Compound & Symmetry & Method & Result \\
\hline
C16H20Cl2CuN8O6 & #2 & r2SCAN+rVV10 shifted to the HSE06 gap & refractive index n (λ → ∞) 1.75; electronic dielectric constant 3.07; refractive index n (λ = 589 nm) 1.79; double refraction at long wavelengths 0.337; birefringence (λ = 589 nm) 0.364; reciprocal dispersive power 28 \\
K2Sr2PuO6 & C2/m & DFT (r2SCAN) & magnetic moment on the plutonium atom 2.07 Bohr magnetons \\
HTe2V & #160 & hybrid DFT (HSE06) & calculated bandgap energy 1.26 eV \\
CuGaNb & #38 & DFT (r2SCAN) & intraband plasma frequency 2.73 eV; Fermi velocity vF (rms) 3.42 ×10⁵ m/s; ρ0 × λ 24.1 ×10⁻¹⁶ Ω m²; lowest Drude plasma frequency 2.71 eV; largest intraband plasma frequency 2.74 eV; electrical resistivity times electron mean free path (ρ·λ) for transport along the best axis 23.4 ×10⁻¹⁶ Ω m² \\